DFT results

r²SCAN-D4//ωB97X-D3(BJ) run on gas-phase dissociation Co(MeCp) → Co + MeCp (remark: not checked against measurements) finished: bond dissociation energy at 0 K = 2.71 eV
rev-vdW-DF2 run on a 3-layer stack of WS2 in AbA CaC AcA stacking, sites lettered from the bottom, anions in capitals (remark: not checked against measurements) finished: V_2 − V_1 (mean electrostatic potential at each layer's atoms, layers numbered from the bottom) = 68.2 mV, V_3 − V_2 (mean electrostatic potential at each layer's atoms, layers numbered from the bottom) = -8.2 mV
scalar-relativistic Hartree-Fock run on an isolated pair of neutral Ga and Pb atoms, lowest electronic state found, relative to the separate atoms (remark: not checked against measurements; lacks spin-orbit coupling, which matters here) finished: pair potential V(r) at r = 1.1 Å = 137.2 eV, pair potential V(r) at r = 1.2 Å = 87.37 eV, pair potential V(r) at r = 1.3 Å = 56.52 eV, pair potential V(r) at r = 1.4 Å = 37.04 eV, pair potential V(r) at r = 1.5 Å = 24.53 eV, pair potential V(r) at r = 1.6 Å = 16.34 eV
ωB97M-V/SMD//B3LYP-D4 run on water attack on cluster-modeled SiO2 (Si(OSiH3)(OH)2-OSiH3) with Si-O bond rupture in aqueous solution, neat H₂O, associative path, 3 added explicit H₂O (remark: this method missed its lab check) finished: Gibbs free energy of activation ΔG‡ at 25 °C for the greatest climb from the reactants or any previously reached minimum = 90.3 kJ mol⁻¹, lg(k/s⁻¹) per bond from Eyring theory in pure H2O at 25 °C = -3.0